Calculated properties

Calculations on Cs₂CrO₄ (caesium chromate) (space group No. 62) with r2SCAN+U yield a density of 4.25 g/cm³ and a decomposition energy (negative if stable) of -193 meV per atom. In the lab, it shows a density of 4.237 g/cm³.